DFT results

r2SCAN+U run on In11CrW12O48 [Fmmm] finished: shear modulus = 94 GPa, Young's modulus = 246 GPa